Computed values

Task: estimate the HSE06+BSE result for Li2O in P42/mnm (+0.75% uniaxial strain along [100]).
Answer: lowest direct exciton binding energy 0.712 eV, lowest bright exciton energy 4.495 eV and refractive index at λ = 589 nm from the Bethe–Salpeter equation 1.887
When unstrained Li2O (Fm-3m) is measured, the refractive index is 1.644 (at 589.3 nm, 293 K).

Task: estimate the HSE06+BSE result for fluorite-type BaBr2 in Fm-3m.
Answer: lowest direct exciton binding energy 0.633 eV and refractive index at λ = 589 nm from the Bethe–Salpeter equation 1.984
When BaBr2 (Pnma) is measured, the refractive index is 1.793 (at 589 nm).

Task: estimate the HSE06+BSE result for AlB2N3 in I-4m2 (at 4.5 GPa).
Answer: lowest direct exciton binding energy 0.387 eV, lowest bright exciton energy 4.580 eV and refractive index at λ = 589 nm from the Bethe–Salpeter equation 2.216

Task: estimate the HSE06+BSE result for YCdRbBr5Cl in P1.
Answer: lowest direct exciton binding energy 0.979 eV, lowest bright exciton energy 3.680 eV and refractive index at λ = 589 nm from the Bethe–Salpeter equation 1.948

Task: estimate the HSE06+BSE result for Zn2CdBe2S5 in R3m (at 16 GPa).
Answer: lowest direct exciton binding energy 0.288 eV, lowest bright exciton energy 3.080 eV and refractive index at λ = 589 nm from the Bethe–Salpeter equation 2.488

Q: What does HSE06+BSE give for Ca2LaTaO6 in R-3 (remark: doubtful)?
A: The lowest direct exciton binding energy is 1.082 eV, the lowest bright exciton energy is 4.775 eV and the refractive index at λ = 589 nm from the Bethe–Salpeter equation is 2.064.

Q: What does evGW+BSE give for vacancy-ordered double perovskite PbCs2Cl6?
A: The lowest direct exciton binding energy is 1.541 eV, the lowest bright exciton energy is 3.402 eV and the refractive index at λ = 589 nm from the Bethe–Salpeter equation is 1.743.

Task: estimate the HSE06+BSE result for TlRbCs2F4 in P2/m.
Answer: lowest direct exciton binding energy 1.384 eV, lowest bright exciton energy 4.195 eV and refractive index at λ = 589 nm from the Bethe–Salpeter equation 1.791

Q: What does HSE06+BSE give for scheelite-type BaMoO4 in I41/a (-0.75% biaxial strain in the (001) plane)?
A: The lowest direct exciton binding energy is 2.025 eV, the lowest bright exciton energy is 3.892 eV and the refractive index at λ = 589 nm from the Bethe–Salpeter equation is 1.953.

Q: What does G0W0+BSE give for YNaF4 in P4/mmm?
A: The lowest direct exciton binding energy is 2.120 eV, the lowest bright exciton energy is 9.368 eV and the refractive index at λ = 589 nm from the Bethe–Salpeter equation is 1.510.

Q: What does HSE06+BSE give for CaSiN2 in I-42d?
A: The lowest direct exciton binding energy is 0.629 eV, the lowest bright exciton energy is 4.947 eV and the refractive index at λ = 589 nm from the Bethe–Salpeter equation is 2.247.

Q: What does G0W0+BSE give for α-HfBaP2O8?
A: The lowest direct exciton binding energy is 1.557 eV, the lowest bright exciton energy is 6.824 eV and the refractive index at λ = 589 nm from the Bethe–Salpeter equation is 1.680.

Q: What does HSE06+BSE give for Mg3ZnO4 in R-3m (-0.8% uniaxial strain along [1-100])?
A: The lowest direct exciton binding energy is 0.581 eV and the refractive index at λ = 589 nm from the Bethe–Salpeter equation is 1.897.

Task: estimate the HSE06+BSE result for TiSn2O6 in P-31m.
Answer: lowest direct exciton binding energy 0.727 eV, lowest bright exciton energy 3.631 eV and refractive index at λ = 589 nm from the Bethe–Salpeter equation 2.336

Task: estimate the HSE06+BSE result for SrSiF6 in R-3 (on the lattice of CaSiF6).
Answer: lowest direct exciton binding energy 2.013 eV, lowest bright exciton energy 8.643 eV and refractive index at λ = 589 nm from the Bethe–Salpeter equation 1.463

Q: What does HSE06+BSE give for TaKF6 in R-3?
A: The lowest direct exciton binding energy is 4.841 eV, the lowest bright exciton energy is 4.565 eV and the refractive index at λ = 589 nm from the Bethe–Salpeter equation is 1.398.

Task: estimate the HSE06+BSE result for TaCs3S2Se2 in Fmm2 (+2% biaxial strain in the (001) plane).
Answer: lowest direct exciton binding energy 1.360 eV and lowest bright exciton energy 2.362 eV

Task: estimate the G0W0+BSE result for ScRbO2 in P63/mmc.
Answer: lowest direct exciton binding energy 0.594 eV and refractive index at λ = 589 nm from the Bethe–Salpeter equation 2.025

Q: What does HSE06+BSE give for SnInNaF6 in P312?
A: The lowest direct exciton binding energy is 1.110 eV, the lowest bright exciton energy is 3.511 eV and the refractive index at λ = 589 nm from the Bethe–Salpeter equation is 1.788.

Q: What does HSE06+BSE give for Mg2SiO4 in P-3m1 (+3% biaxial strain in the (0001) plane, other dimensions held)?
A: The lowest direct exciton binding energy is 0.730 eV and the refractive index at λ = 589 nm from the Bethe–Salpeter equation is 1.721.
As measured, unstrained Mg2SiO4 (forsterite) has a refractive index of 1.67 (at 589 nm, single value for birefringent crystal).

Q: What does HSE06+BSE give for La2YC3O9F3 in Amm2 (remark: doubtful)?
A: The lowest direct exciton binding energy is 1.628 eV, the lowest bright exciton energy is 5.436 eV and the refractive index at λ = 589 nm from the Bethe–Salpeter equation is 1.806.

Task: estimate the HSE06+BSE result for Ta2Sr2O7 in C2/m.
Answer: lowest direct exciton binding energy 1.643 eV, lowest bright exciton energy 4.684 eV and refractive index at λ = 589 nm from the Bethe–Salpeter equation 1.894

Task: estimate the HSE06+BSE result for ZnBa2O2BrCl in Cm.
Answer: lowest direct exciton binding energy 0.894 eV and refractive index at λ = 589 nm from the Bethe–Salpeter equation 2.013

Q: What does HSE06+BSE give for B2Cl3I3 in P-6 (at 1 GPa)?
A: The lowest direct exciton binding energy is 1.812 eV and the lowest bright exciton energy is 2.958 eV.